Calculated properties

* TiCuSiAs [P4/nmm]: PBEsol computed bandgap 0.00 eV
* Ba2MoO4 [I4/mmm]: r2SCAN theoretical density 6.57 g/cm³, energy relative to the most stable decomposition products -9 meV/atom, crystal binding energy relative to isolated atoms 5.70 eV atom⁻¹, density of states at the Fermi level 0.20 per eV per atom
* ZnMoN2 [P63/mmc], (0001) surface plane: r2SCAN γ_surf 1.58 J/m²
* MoIn4 [Im-3m]: G0W0@r2SCAN hot-electron lifetime at 2 eV (G0W0) 15.5 fs, inelastic mean free path (IMFP) of 2 eV electrons from G₀W₀ 6.7 nm, inelastic mean free path (IMFP) of 5 eV electrons from G₀W₀ 2.1 nm, τh at 2 eV (G₀W₀) 5.1 fs, inelastic mean free path (IMFP) of 2 eV holes from G₀W₀ 3.4 nm
* SnS [Pnma]: r2SCAN+rVV10 lattice thermal conductivity along the most conductive direction at room temperature (BTE, r2SCAN) 4.19 W/m·K
* scheelite-type LuVO4 [I41/a]: r2SCAN theoretical density 7.09 g/cm³, energy relative to the most stable decomposition products 21 meV/atom, crystal binding energy relative to isolated atoms 6.62 eV atom⁻¹; vs measured: LuVO4 (zircon type, I41/amd): density = 6.23 g/cm³
* gamma-Zn3(PO4)2: r2SCAN rigidity modulus 30 GPa, modulus of elasticity in tension 80 GPa
* ordered Ga0.25Al0.75Sb [P-43m]: HSEsol (remark: without LO-TO splitting) highest phonon wavenumber at q = 0 (without LO–TO splitting) 341 1/cm
* La3AsO7 [Cmcm]: HSE06 average volume per atom 14.4 Å^3/atom
* Rb2CdSnTe4 [I-42m]: r2SCAN with the gap of HSE06, with independent particles maximum principal long-wavelength index of refraction 2.71, Wemple–DiDomenico oscillator energy 4.2 eV
* Mg3BN3 [P63cm]: r2SCAN bulk elastic modulus 108 GPa
* Co21Sn2B6 [Fm-3m]: r2SCAN+DMFT at 600 K with a fixed double counting, paramagnetic, from the conductivity under 0.5 eV DMFT plasma frequency from the optical conductivity below 0.5 eV 4.70 eV